Calculated properties

formula & symmetry & method & remark & formation energy [eV/atom] \\
\hline
monoclinic AlSiTe3 & C2/m, No. 12 & LDA & - & -0.27 \\
trigonal FeV2 & P-3m1, No. 164 & MACE-MPA-0 (machine-learned potential) & - & -0.14 \\
orthorhombic PtRh3B4 & C222, No. 21 & RPA@r2SCAN & - & 0.12 \\
tetragonal Cs2GeCl2Br2 & I4/mmm, No. 139 & rSCAN & doubtful: it includes the strain energy of another functional's geometry & -1.63 \\
HfZr4Zn & P4/mmm & PBEsol & - & -0.07 \\
monoclinic Sb4Se4TeS & P2/m, No. 10 & rVV10 & - & -0.22 \\
cubic CdSr2H6 & Fm-3m, No. 225 & r2SCAN+D3(BJ) & - & -0.34 \\
Mg2Sc6CO & Fm-3m & WC & - & -0.85 \\